DFT results

Compound  Case  Method  Remark  Result
amorphous SiO<sub>2</sub> slab carrying 4.1 F atoms per nm² of surface  etch step (*O)SiF3 + CHF3(g) → *OCHF2 + SiF4(g) (CHF3 breaking the last Si-O back bond; once the site has reacted with 1 HF), Si center with bond distances of 1.56, 1.57 and 1.57 Å to F and 1.61 Å to O before reaction, 1.61 Å bond cleaved, 1.45 nm² simulation cell  HSE06-D3(BJ)//r2SCAN+rVV10 with a ωB97M-V cluster correction  r2SCAN+rVV10 missed its lab check on barriers; one patch of a glass that a learned potential made; one site of one small amorphous model; the surface is metastable, as it has a lower form  activation barrier (from the adsorbed state) 2.57 eV; transition-state energy (relative to the separated reactants) 2.39 eV; reverse barrier (from the adsorbed products) 2.62 eV; overall barrier (largest rise from any state to a later one, desorption included) 2.57 eV
Si(100)-(2×1), with one Cl on each dimer atom  Al atom (in CH3AlCl; bonded to C and Cl, and to Cl of the surface) of reacted AlMe2Cl (split into CH3AlCl2 (with Cl from the slab, with no bond to the surface) and CH3 (on Si)), coverage 0.85 per nm²  PBEsol ΔSCF on r2SCAN+rVV10 geometries  not checked against measurements; other products may be lower  core-level Al 2p3/2 binding-energy shift (relative to Al bonded to 2 C and Cl in gaseous AlMe2Cl) -0.29 eV
InGaZnO<sub>4</sub> (amorphous, low density, 5.24 g/cm³)  O atom (bonded to 1 In, 1 Ga and 1 Zn; to 1 In, 1 Ga and 2 Zn without the defect; 2.06 Å from the defect) at interstitial H (charge +1; as a hydroxyl; nearest metals Ga at 2.4 Å, Zn at 2.5 Å, In at 2.9 Å, Zn at 2.9 Å and Zn at 3.0 Å)  r2SCAN  not checked against measurements; a learned potential made the glass; includes a lasting rearrangement of the glass; without the cell's charged background, about 0.2 eV higher per unit of positive charge; with the core hole its sign may differ  initial-state O 1s binding-energy shift (relative to its element's mean in the defect-free film) -0.10 eV; initial-state O 1s binding-energy shift (relative to the same atom without the defect) -0.15 eV
monoclinic ZrO<sub>2</sub>(-111), hydroxylated (4.5 bridging OH per nm²)  bis(ethylcyclopentadienyl)ruthenium adsorbed on a full inhibitor layer of butylphosphonic acid (bound by BuPO3H2 + OH* → PC4H10O3* + H2O; 4.5 per nm²), A = 1.33 nm², P = 10 Pa  transition-state theory on optB88-vdW//r2SCAN+rVV10  not checked against measurements; the reference layer relaxed to a lower form; with estimated vibrations  log10 of the equilibrium fractional coverage by the intact molecule, ignoring reactions (250 °C) -4.7
cubic strontium titanate  Ni interstitial  HSE06  a lower state may be missing; this method missed its lab check on levels  emission width at 300 K (hole capture at charge +1) 0.79 eV
GaN (gallium nitride)  pair made of a H interstitial and a Fe atom occupying a Ga lattice site, charge 0, spin 2, about Cs symmetry, nucleus: Ga with 4 N at 1.93 to 1.96 Å, 2.75 Å from the atom with the most spin, mean of 2 alike  DD-PBE0 on HSE06 geometries  -  quadrupole coupling eQVzz/h of ⁶⁹Ga -7.13 MHz; net spin on the atom (in its Voronoi cell) 0.002 electrons
tetragonal polymorph of ZrO<sub>2</sub> (P42/nmc) with cerium replacing 6.25% of the host cations  epitaxially strained to the (111) plane of the polar phase at -3% biaxial strain, in its own lowest-energy orientation, single Zr<sub>30</sub>Ce<sub>2</sub>O<sub>64</sub> SQS  r2SCAN+rVV10  this method missed its lab check; the tetragonal cell is distorted, and is tetragonal only on average  mean static permittivity (at fixed strain) 27.3; static permittivity normal to the film (at fixed strain, with its fourfold axis at about 55° to the film's normal) 24.0; lowest principal static permittivity (at fixed strain) 16.9; middle principal static permittivity (at fixed strain) 27.7; highest principal static permittivity (at fixed strain) 37.3
SiClCH3 on the Ru/Si-terminated CsCl-type RuSi(110) surface  -  r2SCAN+rVV10//rev-vdW-DF2  the same calculation in rev-vdW-DF2 missed its lab check  formation energy (against CH4(g), SiH4(g), HCl(g) and H2(g)) -1.69 eV
amorphous indium gallium zinc oxide with an atomic ratio of In:Ga:Zn = 10:1:1  O atom (bonded to 4 In; 2.85 Å from the defect) at interstitial H (charge -1; as H on metal; nearest metals In at 1.9 Å, In at 2.2 Å, In at 2.5 Å, In at 3.4 Å and In at 3.6 Å)  r2SCAN  such values missed their lab check; a learned potential made the glass; usually not the lowest form at this charge; includes a lasting rearrangement of the glass  quadrupole coupling C_Q of ¹⁷O 2.66 MHz; field-gradient asymmetry η 0.74
SiH<sub>4</sub> adsorption complex on OH-covered amorphous Al<sub>2</sub>O<sub>3</sub>, with 7.2 OH groups/nm²  intact molecule, surface coverage 0.90 nm^-2  RPA+rSE@PBEsol//r2SCAN+rVV10  not checked against measurements; one small patch, and a learned potential made the glass; the surface is metastable, as it has a lower form; a bond of the surface opens  adsorption energy (negative if bound) -0.43 eV
c-boron nitride  O interstitial, charge state +1, 1 unpaired electron, free-carrier scattering neglected, defect concentration 1 × 10²⁰ cm⁻³  PBEsol (partly with r2SCAN force constants) + T-matrix and Boltzmann transport  the same calculation in r2SCAN missed its lab check on dopants that give free carriers; the defect's scattering is probably a little low; leaves out scattering by the defect's spin or reorientation; from a small supercell, whose images affect the defect strongly  lattice thermal conductivity at 200 K 869 W/(m K); lattice thermal conductivity at 400 K 355 W/(m K); lattice thermal conductivity at 600 K 280 W/(m K)
gaseous trichloro(methyl)silane (SiMeCl3)  C atom (bonded to 3 H and Si), free molecule  PBEsol ΔSCF on r2SCAN+rVV10 geometries  -  core-level C 1s binding energy (from the vacuum level, calibrated to one measured line) 290.93 eV; core-level C 1s binding-energy shift (relative to C bonded to 4 H in gaseous CH4) 0.09 eV